{"formula": "(001) NaBi2FeO6 surface", "sg": "#4", "xc": "r²SCAN+U", "surface energy γ [J m⁻²]": 0.6}